With rev-vdW-DF2, we obtain for Hf<sub>4</sub>Se<sub>3</sub>STe<sub>4</sub> (Cm) an energy of mixing from HfSTe and HfSeTe in the P2/m structure of 1.091 meV/atom.